Computed values

crystal; case; method; mean distance to the nearest neighbour [Å]; distance between the film's outermost nuclei [Å]; shortest distance between two atoms [Å]
1T-nickel ditelluride(10-10); 16.6 Å thick film; PBE; 2.567; 15.49; 2.543